{"compound": "pristine p(2×2)-reconstructed Si(100) with buckled dimers", "system": "surface Si atom (bonded to 3 Si, and to Si of the adsorbate; 0.3 Å below the adsorbate-free surface's top heavy atom) beside reacted SiH(NMe2)3 (split into C4H13N2Si (on Si) and C2H6N (on Si)), adsorbate coverage of 0.85 per nm²", "method": "HSE06 ΔSCF on r2SCAN+rVV10 geometries", "remark": "its lab check passed, but had no case like this; other products may be lower", "silicon 2p3/2 ionisation energy referred to the adsorbate-free surface's vacuum level after calibration against a single measured line [eV]": 104.53, "XPS chemical shift of Si 2p3/2 from the substrate component [eV]": 0.24}
{"compound": "amorphous SiO2 with 4.1 OH groups/nm²", "system": "surface Si atom (bonded to 3 O, and to O of the adsorbate; 3.5 Å below the adsorbate-free surface's top heavy atom) beside reacted HCHO (inserted into a surface Si-O bond), adsorbate coverage of 0.69 per nm²", "method": "r2SCAN ΔSCF on r2SCAN+rVV10 geometries", "remark": "its lab check passed, but had no case like this; one small patch, and a learned potential made the glass; the surface is metastable, as it has a lower form; other products may be lower", "silicon 2p3/2 ionisation energy referred to the adsorbate-free surface's vacuum level after calibration against a single measured line [eV]": 108.82, "XPS chemical shift of Si 2p3/2 from the substrate component [eV]": -0.04, "initial-state contribution to the Si 2p3/2 core-level shift relative to the substrate peak [eV]": -0.11, "relaxation contribution to the Si 2p3/2 chemical shift with respect to the substrate peak [eV]": 0.07}